WC gives Hf<sub>4</sub>Ru<sub>3</sub>Co in Pmmm (biaxial ε<sub>∥</sub> = +1%, (001) plane) a net magnetic moment μ of 0.07 Bohr magnetons per atom. r2SCAN+rVV10 predicts that NiSeO<sub>4</sub> (nickel(II) selenate) in Cmcm (remark: not the ground state) has a net magnetic moment μ of 0.33 Bohr magnetons per atom. PBEsol gives TiCo6Pt5 in Cmmm (on the lattice of TiCo6Al5) a net magnetic moment μ of 0.70 Bohr magnetons per atom. PBEsol predicts that Sc<sub>3</sub>FeO<sub>6</sub> in Cmc2<sub>1</sub> (spin-polarized, FM) has a net magnetic moment μ of 0.50 Bohr magnetons per atom. PBEsol gives CoPd in Pm-3m (lattice fixed to that of CoNi) a net magnetic moment μ of 0.92 Bohr magnetons per atom. Experimentally, unstrained CoPd (phase not stated) has a saturation moment per atom of 1.16 μB. LDA predicts that Fe2N in P-31m has a net magnetic moment μ of 0.77 Bohr magnetons per atom. In experiments on Fe2N (ζ, Pbcn), the saturation moment per atom is 0.033 μB. BLYP gives ZrMnIr in Imma a net magnetic moment μ of 0.00 Bohr magnetons per atom. PBEsol gives CuAl<sub>2</sub>O<sub>4</sub> (copper(II) aluminate) in Fd-3m (uniaxial [111] strain of +1%, laterally clamped) a net magnetic moment μ of 0.14 Bohr magnetons per atom. PBEsol gives Fe<sub>14</sub>AlPb in Cmmm (lattice fixed to that of Fe<sub>14</sub>AlGe) a net magnetic moment μ of 1.74 Bohr magnetons per atom. LDA predicts that CoAg in R-3m (spin-polarized, FM) has a net magnetic moment μ of 0.81 Bohr magnetons per atom. TASK gives CuGeF<sub>6</sub> in P-31c a net magnetic moment μ of 0.12 Bohr magnetons per atom. LDA predicts that HoSCl in Pmmn has a net magnetic moment μ of 1.33 Bohr magnetons per atom. HSE06 gives FePd<sub>5</sub>Sb in P4/mmm a net magnetic moment μ of 0.00 Bohr magnetons per atom. r2SCAN-L predicts that L12 VPd<sub>3</sub> (biaxial ε<sub>∥</sub> = -0.5%, (001) plane) has a net magnetic moment μ of 0.34 Bohr magnetons per atom. LDA gives Fe<sub>2</sub>Pt<sub>2</sub>PdNi in P4mm a net magnetic moment μ of 1.14 Bohr magnetons per atom. r²SCAN gives Ni<sub>8</sub>CuAu<sub>3</sub> in P-6m2 (pressure: 1.5 GPa) (remark: doubtful) a net magnetic moment μ of 0.39 Bohr magnetons per atom. LDA gives Sc<sub>2</sub>MnZn in Cmmm (parallel magnetic moments) a net magnetic moment μ of 0.35 Bohr magnetons per atom. v2-sregTM gives Fe4CoAl2 in R-3m a net magnetic moment μ of 1.21 Bohr magnetons per atom. HSE06 gives Mg<sub>2</sub>MnGa<sub>3</sub> in R-3m a net magnetic moment μ of 0.00 Bohr magnetons per atom. r²SCAN predicts that Y<sub>2</sub>Co<sub>6</sub>Al<sub>3</sub>B in P-6m2 (remark: doubtful) has a net magnetic moment μ of 0.32 Bohr magnetons per atom. HSE06 gives Ba<sub>2</sub>MnMoO<sub>6</sub> in Fm-3m (pressure: 10 GPa) a net magnetic moment μ of 0.50 Bohr magnetons per atom. HSE06 predicts that Mn<sub>2</sub>Co<sub>3</sub>Ge in P-3m1 (pressure: 6 GPa) (remark: doubtful: the cell isn't fully relaxed) has a net magnetic moment μ of 1.89 Bohr magnetons per atom. LDA+U gives NbVF<sub>6</sub> in Fm-3m (remark: not the ground state) a net magnetic moment μ of 0.25 Bohr magnetons per atom. v2-sregTM predicts that GdCdAsO in P4/nmm (lattice fixed to that of GdZnAsO) has a net magnetic moment μ of 1.75 Bohr magnetons per atom.